Computed values

GaAl4Sb2As3 (space group I-4m2) by SG4 -> v_t (polycrystal) 2.805 km s⁻¹, Debye temperature from elastic wave velocities 318.0 K
Rb2AsGeH (space group P21/m) by r²SCAN -> v_t (polycrystal) 1.572 km s⁻¹, Debye temperature from elastic wave velocities 171.4 K
VCrGaC (space group P3m1, trigonal), ordering with P3m1 symmetry, 33% of pairs unlike by MACE-MPA-0 (machine-learned potential) -> v_t (polycrystal) 3.697 km s⁻¹, Debye temperature from elastic wave velocities 541.4 K
ordered Sr₀.₇₅Ca₀.₂₅O (space group Cmmm, orthorhombic) by PBEsol -> v_t (polycrystal) 3.648 km s⁻¹, Debye temperature from elastic wave velocities 476.7 K
CaTiIrAl (space group P4222) by PET-OMAD-S (machine-learned potential) -> v_t (polycrystal) 2.036 km s⁻¹, Debye temperature from elastic wave velocities 267.4 K
CdFeRh₄Al₂ (space group P4/mmm, tetragonal) by r²SCAN -> v_t (polycrystal) 3.192 km s⁻¹, Debye temperature from elastic wave velocities 439.8 K
Mo₂RhPt (space group Cmmm, orthorhombic) by r²SCAN -> v_t (polycrystal) 3.418 km s⁻¹, Debye temperature from elastic wave velocities 460.6 K
CaYSe2 (space group P63/mmc) by r²SCAN -> v_t (polycrystal) 2.816 km s⁻¹, Debye temperature from elastic wave velocities 318.2 K
Ag2InSbSe4 (space group Cmme) by SevenNet-0 (machine-learned potential) -> v_t (polycrystal) 1.525 km s⁻¹, Debye temperature from elastic wave velocities 177.8 K
NbNi2 (space group Immm) by PBEsol -> v_t (polycrystal) 2.719 km s⁻¹, Debye temperature from elastic wave velocities 391.4 K
Cr₃Cu (space group Cmmm, orthorhombic) by PBEsol -> v_t (polycrystal) 3.262 km s⁻¹, Debye temperature from elastic wave velocities 487.1 K
MgZrCoIn (space group P4₂22, tetragonal) by PET-OMat-S (machine-learned potential) -> v_t (polycrystal) 2.017 km s⁻¹, Debye temperature from elastic wave velocities 255.8 K
USiS (space group P4/nmm, tetragonal) by PBEsol -> v_t (polycrystal) 3.009 km s⁻¹, Debye temperature from elastic wave velocities 377.9 K
Cu₂ZnGeTe₄ (space group Ama2, orthorhombic) by SevenNet-l3i5 (machine-learned potential) -> v_t (polycrystal) 1.569 km s⁻¹, Debye temperature from elastic wave velocities 172.4 K
ordered ZnSiP₀.₅SbAs₀.₅ (space group P1, triclinic), ordering with P1 symmetry, 50% of pairs unlike by PET-MAD-S 1.6 (machine-learned potential) -> v_t (polycrystal) 2.841 km s⁻¹, Debye temperature from elastic wave velocities 327.0 K
Sr₂NiO₃F (space group P4/nmm, tetragonal) by r²SCAN -> v_t (polycrystal) 3.245 km s⁻¹, Debye temperature from elastic wave velocities 454.8 K